Simulation summary

When trigonal Ge2S3Sr (P-3m1, #164) is calculated with DFT (PBEsol), the lowest optical phonon at the zone centre (negative if imaginary) is -51.73 cm⁻¹.

We ran DFT (PBEsol) on tetragonal intermetallic Ta2WNi (P4/mmm, #123) and found that its lowest optical phonon at the zone centre (negative if imaginary) is 96.48 cm⁻¹.

When tetragonal H2NNa (P-421m, #113) (biaxially strained by -1.5% in the (001) plane, cell otherwise fixed) is calculated with PBEsol+D3(BJ), the lowest optical phonon at the zone centre (negative if imaginary) is 164.7 cm⁻¹.

We ran r2SCAN meta-GGA on Pb4MgSe2Te3 (R3m) and found that its lowest optical phonon at the zone centre (negative if imaginary) is 29.83 cm⁻¹.

When TaNi (P4/mmm) (on the lattice of TaPt) is calculated with HSE06 hybrid DFT, the lowest optical phonon at the zone centre (negative if imaginary) is 132.0 cm⁻¹.

We ran MACE-MPA-0 (machine-learned potential) on trigonal AsIn3NSb (P3m1, #156) and found that its lowest optical phonon at the zone centre (negative if imaginary) is 30.42 cm⁻¹.

We ran r2SCAN+rVV10 on Hf3S3Se2Te (P3m1) and found that its lowest optical phonon at the zone centre (negative if imaginary) is 17.95 cm⁻¹.

When D019 Co3W is calculated with CHGNet 0.3.0 (machine-learned potential), the lowest optical phonon at the zone centre (negative if imaginary) is 84.85 cm⁻¹.